Computed values

We ran r²SCAN + spin-orbit coupling on TiCoNiSi [F-43m] and found that its magneto-crystalline anisotropy energy density K_MCA is -0.48 MJ/m³ and its E_MAE is -0.14 meV per magnetic atom.
When the 193Ir Mössbauer spectrum of Ca8IrBi2 [C2/m] is calculated with r2SCAN meta-GGA, the Ir Mössbauer ΔEQ is -0.68 mm/s, the principal component of the electric field gradient at the iridium site is -4.36 ×10²¹ V/m² and the η of the EFG at Ir is 0.29.
When the Pt-Ga-Al compound PtGa₂Al₆ [Immm] is calculated with r2SCAN meta-GGA, the principal component of the electric field gradient at the platinum site is -3.69 ×10²¹ V/m² and the η of the EFG at Pt is 0.35.
We ran r²SCAN+rVV10 with HSE06 band edges on bismuth oxychloride (001) on lanthanum stannate (100) (remark: this method missed its lab check) and found that its conduction band offset (BiOCl relative to La₂Sn₂O₇) is -1.88 eV.
We ran r2SCAN meta-GGA on ThRu2 [Fd-3m] and found that its TCW is 73 K.
We ran r2SCAN meta-GGA on the 197Au Mössbauer parameters of Ag-Au-Zn compound Ag₂AuZn₂ [Immm] and found that its Au Mössbauer ΔEQ is -0.82 mm/s, its principal component of the electric field gradient at the gold site is -7.73 ×10²¹ V/m² and its η of the EFG at Au is 0.03.
We ran r2SCAN meta-GGA on the gold iridium fluoride AuIrF₆ [P1̄] and found that its modulus of the iridium nuclear quadrupole coupling e²Qq/h is 539 MHz and its frequency of the uppermost Ir NQR line is 298 MHz.
We ran r²SCAN with HSE06 band edges on Cl on O's site in In7GeIrO8 [F-43m] (site 16e at 0.88 0.88 0.88, in the growth that favours it most) (remark: further charges may be stable) and found that its formation energy for EF in the middle of the band gap is 0.27 eV.